Simulation summary

HSE06-D3(BJ)//r²SCAN+rVV10 run on α-cristobalite SiO2(101) slab bearing 4.9 NH2 groups per square nanometer of surface, reaction N-H* + Zr(NMe2)4 → N-Zr(NMe2)3* + HNMe2 (first ligand exchange), 1.63 nm² simulation cell (remark: r2SCAN+rVV10 missed its lab check on barriers; the surface is metastable, as it has a lower form) finished: activation barrier (from the adsorbed state) = 0.46 eV, transition-state energy (relative to the separated reactants) = -0.57 eV, reverse barrier (from the adsorbed products) = 0.91 eV, overall barrier (largest rise from any state to a later one, desorption included) = 0.95 eV
rev-vdW-DF2 run on Sb_Se defect in a free-standing 2H-MoSe2 monolayer (remark: such values missed their lab check) finished: transition level above valence band (+1/0) = -0.23 eV, transition level below conduction band (+1/0) = 1.72 eV, transition level relative to the vacuum level (+1/0) = -5.76 eV, transition level above valence band (0/-1) = 0.53 eV, transition level below conduction band (0/-1) = 0.96 eV, transition level relative to the vacuum level (0/-1) = -5.00 eV
ωB97M-V//ωB97X-D3(BJ) run on gaseous Al(OH)2, name: dihydroxoaluminium finished: Al 3s share of the orbital emptied by vertical ionization = 52 %, O 2p share of the orbital emptied by vertical ionization = 20 %, Al 3p share of the orbital emptied by vertical ionization = 19 %, share of the orbital emptied by vertical ionization that lies outside the free atoms' occupied shells = 7 %, root-mean-square radius of the orbital emptied by vertical ionization = 1.7 Å
scalar-relativistic CCSD(T) run on isolated neutral C–Mg atom pair, unrestricted formalism, lowest electronic state obtained (remark: unlike r2SCAN's) finished: net number of unpaired spins (1.1 Å apart) = 0.00
B2GP-PLYP-D3(BJ)//ωB97X-D3(BJ) run on gaseous ZnI2, name: zinc diiodide (remark: not checked against measurements; probably a little low, as the bonds to iodine come out too short) finished: vertical electron affinity = 0.38 eV, anion vertical detachment energy = 2.26 eV
r²SCAN+rVV10//rev-vdW-DF2 run on AlH(N(CH3)3) adsorbed on Ir(111) (remark: the same calculation in rev-vdW-DF2 missed its lab check; a bond is so stretched that an adsorbate may be little more than its pieces) finished: formation energy (against Al(s), CH4(g), NH3(g) and H2(g)) = -1.16 eV
HSE06-D3(BJ) on r²SCAN+rVV10 geometries run on a parallel bilayer of BN sliding from Ab Bc to Ab Ca stacking, under a vertical pressure of 0.5 GPa, sites lettered from the bottom, anions in capitals (remark: not checked against measurements) finished: change in the electrostatic potential step (vacuum above minus below) = -246.7 mV, switchable 2D polarization (half the magnitude of the change in the vertical dipole per area) = 1.092 pC/m
ωB97M-V without VV10//ωB97X-D3(BJ) run on gaseous SnH2F2, name: difluorodihydridotin finished: dipole moment = 3.47 D
RPBE run on metal/barrier/metal stack of fcc Ir(111), 4 atomic planes of NaCl-structure TaN(001), and fcc Ir(111), written from the bottom layer up, lattice-matched with 15:10:15 surface cells, strains up to 1.5%, close-packed rows misoriented by 4° at the lower interface and 4° at the upper, upper lead a twin of the lower (remark: the same calculation in r2SCAN missed its lab check; an idealized interface) finished: work of adhesion (between the TaN and the upper Ir) = 3.28 J/m²
rev-vdW-DF2 run on WCl5 adsorbed on Si-terminated t-WSi2(112) finished: shortest bond from adsorbate W to surface Si = 2.46 Å, shortest bond from adsorbate W to surface W = 3.22 Å, shortest bond from adsorbate Cl to surface Si = 2.19 Å, longest W-Cl bond length within the adsorbate = 2.67 Å
ωB97M-V/C-PCM//B3LYP-D4 with no outer waters run on [Fe(H2O)6]²⁺ + C2H4NO2⁻ = [Fe(C2H4NO2)(H2O)4]⁺ + 2 H2O (aqueous), ligand, in any protonation state: glycinate (remark: the same calculation in ωB97M-V/SMD missed its lab check) finished: log10 of the binding constant at 25 °C = 16.4
optB88-vdW//rev-vdW-DF2 run on *HCO → *CO + *H on the Al/Co-terminated CoAl(110) facet (remark: not checked against measurements) finished: reaction energy (each species adsorbed separately) = -1.10 eV
DFT (r2SCAN) run on ZnO (P63mc) with Se on 6.25% of the O sites (2.6×10²¹ cm⁻³), periodic array of neutral dopants, at the undoped r2SCAN lattice, site symmetry 3m (remark: not checked against measurements) finished: mean nearest-neighbor distance of Se = 2.281 Å, shortest nearest-neighbor distance of Se = 2.267 Å, longest nearest-neighbor distance of Se = 2.324 Å, displacement of Se from the lattice site = 0.15 Å, mean nearest-neighbor distance of the replaced atom in the undoped host = 1.973 Å
DFT (r2SCAN) run on wurtzite Al0.75Sc0.25N doped with 33.3% Ga on the cation sites, stress-free, Al20Ga16Sc12N48 SQS supercell, one configuration, monodomain (remark: not checked against measurements) finished: elastic constant C11 = 317 GPa, elastic constant C12 = 141 GPa, elastic constant C13 = 122 GPa, elastic constant C33 = 266 GPa, elastic constant C44 = 94 GPa
PBE0-D3(BJ)//ωB97X-D3(BJ) run on the gas-phase ion-pair formation e⁻ + GeO(OH) → GeO⁺ + OH⁻ + e⁻ (remark: not checked against measurements) finished: thermochemical threshold energy at 0 K = 10.86 eV
RPBE ΔSCF on r²SCAN+rVV10 geometries run on W(110) (clean surface), Ti atom (in Cl2Ti; bonded to 2 Cl, and to 4 W of the surface) of reacted TiCl4 (split into Cl2Ti (on W) and 2 × Cl (on W)), adsorption density 0.88 nm⁻² (remark: not checked against measurements; other products may be lower; less sure for a transition metal in a compound) finished: core-level Ti 2p3/2 binding-energy shift (relative to Ti bonded to 4 Cl in gaseous TiCl4, after adding the adsorbate-free surface's work function) = -5.79 eV
transition-state theory on optB88-vdW//r²SCAN+rVV10 run on bare Ru(0001) slab, reaction [C6H6N]* + AlMe3 → Me* + [C6H6N]AlMe2* (AlMe3 = trimethylaluminium) at a full inhibitor layer of aniline (bound by aniline → C6H6N* + ½ H2; 1.9 per nm²), at a gas pressure of 10 Pa, in a 1.57 nm² simulation cell (remark: not checked against measurements; a higher saddle may lie on the way; from a constrained structure, not a true saddle; the product can fall back, so it assumes a further step that takes 1 s; with estimated vibrations) finished: log10 of the net rate per site in s⁻¹, ignoring competing reactions (150 °C) = -4.5, log10 of the net rate per site in s⁻¹, ignoring competing reactions (250 °C) = -3.8, log10 of the net rate per site in s⁻¹, ignoring competing reactions (350 °C) = -5.0
CCSD(T)//ωB97X-D3(BJ) run on gas-phase dissociative electron attachment e⁻ + GaH2(SMe) → GaH(SMe)⁻ + H (remark: not checked against measurements) finished: thermochemical threshold energy at 0 K = 1.63 eV
DFT (r2SCAN) run on cubic AlPt (space group #198), isolated [110] wire in vacuum, 0.8 nm in diameter,, 24-atom Al12Pt12 repeat unit (remark: not checked against measurements) finished: excess energy over the bulk crystal (0 K) = 0.898 eV/atom, excess energy per nominal surface area (0 K) = 1.99 J/m²
r²SCAN on HSE06 geometries run on monoclinic indium gallium zinc oxide (InGaZnO4) (space group #10), H(i)-V(In) complex, Ga and Zn ordered in rows, charge -1, spin 1/2, on the In site with 6 O at a mean 2.19 Å, about Cs symmetry, nucleus: In with 6 O at 2.12 to 2.27 Å, 3.99 Å from the atom with the most spin, mean of 2 alike (remark: the isotropic part lacks core polarization) finished: isotropic ¹¹⁵In hyperfine coupling a = -8.85 MHz, axial ¹¹⁵In hyperfine coupling b (A∥ = a + 2b) = 0.22 MHz
r²SCAN+rVV10 run on hydroxylated monoclinic HfO2 (-111) surface with 2.3 terminal OH/nm² and 2.3 bridging OH/nm², etch step *Hf + *OH + HF(g) → *Hf-F + H2O(g) (HF turning OH into H2O), in-plane supercell area: 1.31 nm2 finished: length of the new Hf-F bond in the product = 2.13 Å
PBEsol on r²SCAN geometries run on Mg on Ti's site in amorphous TiN, mean over sites (remark: not checked against measurements; a learned potential made the glass; sites were chosen for an easy hop of the host's atom) finished: binding energy to a neighbouring Ti vacancy (positive if they attract) = 0.09 eV, barrier to hop into a neighbouring Ti vacancy = 0.58 eV, activation energy of the vacancy hop relative to Ti's own (barrier difference less binding) = -0.90 eV
RPBE//rev-vdW-DF2 run on cyclo[CH2CH2CH2CH2CH2CH] adsorbed on Si-terminated Mo5Si3(110) (remark: the same calculation in rev-vdW-DF2 missed its lab check) finished: formation energy (against CH4(g) and H2(g)) = 5.30 eV
RPBE//r²SCAN+rVV10 run on chlorine-passivated Ge(100)-2×1 surface with one chlorine atom on each dimer atom, etch step (*Ge)2(*GeCl)GeCl + Br2(g) → (*Ge)2GeBrCl + *GeBrCl (Br2 breaking the Ge-Ge dimer bond), lateral cell size: 1.28 nm² (remark: r2SCAN+rVV10 missed its lab check on barriers; a lower path may exist) finished: activation barrier (from the adsorbed state) = 0.87 eV, transition-state energy (relative to the separated reactants) = 1.00 eV, reverse barrier = 0.49 eV, overall barrier (largest rise from any state to a later one) = 1.28 eV
r²SCAN+rVV10 run on organosilica glass (SiCOH) with equimolar CH3 and Si (model composition Si22C22O33H66), reaction Si-CH3 + H2 → Si-H + CH4 of one molecule with one Si-CH3 bond, saddle-point configuration for scission of one 1.84 Å bond selected as typical, 3 O and 1 C on the attacked Si, 3 H and 1 Si on the outgoing C, whose other bonds start at 111°, 111° and 111° to it (remark: the glass is a bond-switching model; other bonds change too) finished: Bader charge of the attacked Si = 3.20 e, Bader charge of the leaving C = -0.46 e, Bader charge of the molecule's attacking H = -0.51 e, Bader charge of the transferred H = 0.10 e
ωB97M-V//ωB97X-D3(BJ) run on loss of SiH3⁺ from gaseous Si(SiH3)F3⁺ to leave neutral SiF3 (remark: not checked against measurements) finished: dissociation energy at 0 K = 0.97 eV
scalar-relativistic PBE0 run on isolated neutral Kr–Ru atom pair, classical trajectories on the repulsive branch of the lowest potential curve found, at the stated c.m. energy (remark: not checked against measurements) finished: momentum-transfer cross section (at 100 eV) = 4.68 Å², momentum-transfer cross section (at 300 eV) = 3.00 Å², momentum-transfer cross section (at 1000 eV) = 1.64 Å², momentum-transfer cross section (at 3000 eV) = 0.857 Å²
harmonic transition-state theory on r²SCAN+rVV10//rev-vdW-DF2 run on Al(CH2CHCH2)I* → AlI* + CH2CHCH2* on Al/Rh-terminated RhAl(110) (remark: the same calculation in rev-vdW-DF2 missed its lab check on barriers) finished: log10 of the forward rate constant in s⁻¹ (200 °C) = 9.1, log10 of the forward rate constant in s⁻¹ (300 °C) = 9.7, log10 of the forward rate constant in s⁻¹ (400 °C) = 10.1, log10 of the backward rate constant in s⁻¹ (300 °C, per site at unit coverages) = 7.3
DFT (r2SCAN) run on cubic aluminium (Al) (space group #225), Ta_Al-O_i pair, 108-site supercell, pair separation 2.16 Å, 3 common host neighbors, O coordinated by 3 Al finished: shortest O-Al distance = 1.82 Å
transition-state theory on rev-vdW-DF2//r²SCAN+rVV10 run on amorphous Al2O3 with 7.2 OH/nm², reaction O-H* + SiH4 → O-SiH3* + H2, at a gas pressure of 10 Pa, in a 1.11 nm² simulation cell (remark: this method missed its lab check on sticking probabilities; a higher saddle may lie on the way; an unconfirmed saddle; an upper limit; from a constrained structure, not a true saddle; includes a surface proton's move; one patch of a glass that a learned potential made; other bonds change too; the slab has a lower form) finished: log10 of the net rate per site in s⁻¹, ignoring competing reactions (150 °C) = -3.2, log10 of the net rate per site in s⁻¹, ignoring competing reactions (250 °C) = -2.4, log10 of the net rate per site in s⁻¹, ignoring competing reactions (350 °C) = -1.8, log10 of the net rate per site in s⁻¹, ignoring competing reactions (450 °C) = -1.3
r²SCAN+rVV10 run on amorphous Si:H at 10 at.% H concentration (cell composition H12Si108), one CO molecule, guest at the transition state, in the ring of 11 Si forming one cell's bottleneck, centered 1.27 Å from the nearest atom of the guest-free glass, with a closest C–H contact of 2.22 Å (remark: a learned potential made the glass; for the intact gas, which may also react with the glass; the gas is partly an ion, which semilocal DFT favours) finished: Bader charge of the molecule = -0.36 e, bond length in the molecule = 1.168 Å, largest displacement of an atom of the glass = 0.94 Å, strain energy of the glass = 0.86 eV
optB88-vdW on rev-vdW-DF2 geometries run on unmodified molybdenum (110), ordered monolayer of the alkyne C8H6 (R-C≡CH → RCC* + ½ H2, R = phenyl), Γ = 4.77 molecules nm⁻², 2/cell (remark: not checked against measurements; noisy by about 0.05 eV) finished: work function of the uncoated surface = 4.84 eV